Computed values

HSE06 gives KPH2S2 (space group C2/c) a computed energy band gap of 4.57 eV.

HSE06 gives UPbNa2Se4 (space group No. 10) a computed energy band gap of 1.94 eV.

HSE06 predicts that PuCu2Tl2Te4 (space group No. 12) has a computed energy band gap of 0.00 eV.

HSE06 gives TiULi2S4 (space group No. 10) a computed energy band gap of 0.90 eV.

r2SCAN gives MgCoSi (space group P4/nmm) a computed energy band gap of 0.00 eV.

r2SCAN+rVV10 gives C6H8FeN8O2S2 (space group No. 15) a computed energy band gap of 1.04 eV.

r2SCAN gives Hf3Au2 (space group I4/mmm) a computed energy band gap of 0.00 eV.

HSE06 gives SrSe2 (space group No. 140) a computed energy band gap of 1.49 eV.

HSE06 gives NpAc2K3Se6 (space group No. 12) a computed energy band gap of 2.37 eV.

HSE06 gives TlBa2Cu2CmO7 (space group No. 25) a computed energy band gap of 2.17 eV.

r2SCAN gives K2Pu3O14Se2 (space group No. 2) a computed energy band gap of 1.06 eV.

HSE06 predicts that CaRuF6 (space group C2/m) has a computed energy band gap of 2.63 eV.

GW (G0W0 from r2SCAN) gives hexagonal GaYO3 (space group No. 185) a computed energy band gap of 5.36 eV.

HSE06 predicts that Na2BeH4 (space group Pnma) has a computed energy band gap of 5.57 eV.

r2SCAN+rVV10 predicts that U2LiK3Se6 (space group No. 12) has a computed energy band gap of 0.00 eV.

r2SCAN predicts that Hf2Ni3Si (space group P63/mmc) has a computed energy band gap of 0.00 eV.